Computed values

crystal  space group  system  method  ionization energy [eV]
TeSe2  No. 166  two-dimensional (2D) nanosheet, 3-layer stack  rVV10  5.7